With r²SCAN, we obtain for ZrCs2O3 (Cmcm) a density of 5.15 g/cm³, an energy above competing phases of -70 meV/atom and a cohesive energy of 5.26 eV/atom. When ZrCs2O3 (Cmcm) is measured, the density is 5.2 g/cm³ (orthorhombic, theoretical (X-ray) density). Calculations on Ba3LaRhO6 (R-3c) with r²SCAN yield a density of 6.74 g/cm³, an energy above competing phases of -50 meV/atom and a cohesive energy of 5.64 eV/atom. Calculations on ordered Zr0.5Ti0.5C (R-3m) with r²SCAN yield a density of 5.83 g/cm³, an energy above competing phases of 64 meV/atom, a cohesive energy of 7.32 eV/atom and a states at Fermi level of 0.13 per eV per atom. Calculations on the (2 2 1) face of ThPt3S4 (Pm-3n) with r²SCAN+rVV10 yield a surface energy of 1.0 J/m2. With r²SCAN+rVV10, we obtain for the (0 0 1) face of ZrYSb (I4/mmm) a surface energy of 1.1 J/m2. Calculations on the cation-first InP/GaInAs2 interface with GaInAs2 under +0% strain with our DFT code (PBE) (remark: positive if it keeps its carrier in the second material) yield a valence band offset of 0.411 eV and a conduction band offset of 0.429 eV. With GW (G₀W₀@r²SCAN), we obtain for scheelite-type WBaO4 (I41/a) a calculated band gap of 7.4 eV. Calculations on Rh2Ni2Y3I (P-6m2) with r²SCAN+rVV10 yield a density of 6.81 g/cm³, a cohesive energy of 5.23 eV/atom and a states at Fermi level of 0.694 per eV per atom. With VASP (PBE, full mesh), we obtain for the Se–Ga pair in 1.9-µm-thick silicon with a doping concentration of 2×10¹⁴ cm⁻³ a first level above the valence edge of 0.792 eV, a last level's depth under the conduction edge of 0.363 eV and a log10 of the dark current of -18.2 A/cm². With the study of a defect (r²SCAN, against HSE06's band edges), we obtain for interstitial H in MgIn2S4 (Fd-3m) a defect's formation energy in mid-gap, under the growth that favours it of 1.09 eV. With r²SCAN+rVV10, we obtain for NaC3 (P63/mmc) a volume of 15 Å³/atom. With r²SCAN, we obtain for HgCa2Br6 (R-3) a mean electron mass of 1.10 m_e.